Computed values

TaRh2 (No. 62) / r2SCAN / absorptive part of the interband relative permittivity at 0.5 eV 67 / absorptive part of the interband relative permittivity at 0.75 eV 54 / absorptive part of the interband relative permittivity at 1 eV 41 / absorptive part of the interband relative permittivity at 1.25 eV 39 / absorptive part of the interband relative permittivity at 1.5 eV 25 / absorptive part of the interband relative permittivity at 2 eV 23
Y2Pd3Au2 (No. 12) / r2SCAN / ρλ product along the least favorable axis 26.2 ×10⁻¹⁶ Ω m²
Y2Ni4GeSb3 (No. 115) / r2SCAN / absorptive part of the interband relative permittivity at 3 eV 11 / absorptive part of the interband relative permittivity at 5 eV 8.3
BaZnAlF7 (P21/c) / r2SCAN / m_e* (19° from a*) 0.57 m_e / electron effective mass m_e* along the b direction 0.58 m_e / effective electron mass at 19° to the c direction 0.61 m_e